First-principles data

Calculations on the recoil ejection of F from the surface of (100) face of silicon, 2×1 reconstructed and covered with one hydrogen per dimer atom, after 0.8 hydrogen atoms per square nanometer are swapped for fluorine (primary knock-on atom F in the topmost position, 1 F–Si bond to the slab, directed along the normal toward vacuum, 1.18 nm² cell, 0 K) with r2SCAN molecular dynamics (remark: this method missed its lab check on differences between elements' cohesive energies; from the kinematics of one elastic head-on hit from behind, so not a sputtering threshold) yield a lowest helium ion kinetic energy that can impart the threshold recoil of 11.5 eV, a lowest neon ion kinetic energy that can impart the threshold recoil of 6.64 eV, a lowest argon ion kinetic energy that can impart the threshold recoil of 7.60 eV, a lowest krypton ion kinetic energy that can impart the threshold recoil of 11.0 eV, a lowest xenon ion kinetic energy that can impart the threshold recoil of 15.0 eV and a knock-on threshold (incident electron energy) of 54.6 keV.
With r2SCAN molecular dynamics, we obtain for the recoil ejection of S from the surface of two-dimensional MoS2 monolayer (kick 25° from the outward normal at a random open azimuth to the S atom, which has 3 S-Mo bonds to the surface and is outermost, 1.40 nm² cell at 0 K) (remark: not checked against measurements; from the kinematics of one elastic head-on hit from behind, so not a sputtering threshold) a lowest helium ion kinetic energy that can impart the threshold recoil of 16.9 eV, a lowest neon ion kinetic energy that can impart the threshold recoil of 7.02 eV, a lowest argon ion kinetic energy that can impart the threshold recoil of 6.74 eV, a lowest krypton ion kinetic energy that can impart the threshold recoil of 8.31 eV, a lowest xenon ion kinetic energy that can impart the threshold recoil of 10.5 eV and a knock-on threshold (incident electron energy) of 89.4 keV.
With r2SCAN molecular dynamics, we obtain for the recoil ejection of Si from the surface of clean Si0.5Ge0.5(100) p(2x2) slab with tilted dimers (kick along the outward normal to the Si atom, which has 2 Si-Ge and 1 Si-Si bonds to the surface and lies 0.90 Å below the highest atom, 1.22 nm² cell at 0 K) (remark: not checked against measurements; from the kinematics of one elastic head-on hit from behind, so not a sputtering threshold) a lowest helium ion kinetic energy that can impart the threshold recoil of 15.0 eV, a lowest neon ion kinetic energy that can impart the threshold recoil of 6.72 eV, a lowest argon ion kinetic energy that can impart the threshold recoil of 6.75 eV, a lowest krypton ion kinetic energy that can impart the threshold recoil of 8.70 eV, a lowest xenon ion kinetic energy that can impart the threshold recoil of 11.3 eV and a knock-on threshold (incident electron energy) of 77.8 keV.
Calculations on the recoil ejection of Cl from the surface of β-Si3N4(0001) with 6.0 NH2 and 6.0 NH per nm², then modified (NH2 replaced by Cl: 0.7 per nm²) (Cl atom 0.48 Å below the topmost atom, with 1 Cl-Si bond to the surface, recoil along the outward surface normal, 1.50 nm² cell, 0 K) with r2SCAN molecular dynamics (remark: not checked against measurements; the fragment may still share charge with the slab where its flight was stopped; from the kinematics of one elastic head-on hit from behind, so not a sputtering threshold) yield a lowest helium ion kinetic energy that can impart the threshold recoil of 17.2 eV, a lowest neon ion kinetic energy that can impart the threshold recoil of 6.77 eV, a lowest argon ion kinetic energy that can impart the threshold recoil of 6.28 eV, a lowest krypton ion kinetic energy that can impart the threshold recoil of 7.49 eV, a lowest xenon ion kinetic energy that can impart the threshold recoil of 9.34 eV and a knock-on threshold (incident electron energy) of 92.7 keV.